First-principles data

* ferroelectric orthorhombic hafnium(IV) oxide, Mg-H pair (Mg_Hf–H_i), charge 0, spin 1/2, about C1 symmetry, nucleus: O with 1 Mg at 2.10 Å and 2 Hf at 2.24 to 2.27 Å, with the most spin: HSE06 hybrid DFT (remark: this charge is never the stable one; the electron may be partly the host's own) ¹⁷O isotropic hyperfine coupling constant -47.4 MHz, ¹⁷O dipolar hyperfine coupling T (A∥ = a_iso + 2T) -126 MHz, e²qQ/h for ¹⁷O -14.4 MHz, ηQ 0.06, spin-up minus spin-down electron count in the atom's Voronoi cell 0.849 electrons, s-projected spin magnetization within the atom's PAW sphere 0.012 electrons